First-principles data

[transition-state theory on r2SCAN+rVV10] bare Pt(111), reaction MoOCl4 → MoOCl3* + Cl*, 1.07 nm² cell, gas at 10 Pa (remark: this method missed its lab check on sticking probabilities; an upper limit; its electronic state is in doubt; no saddle was found): log10 of the fraction of impinging molecules that react at 250 °C = 0.0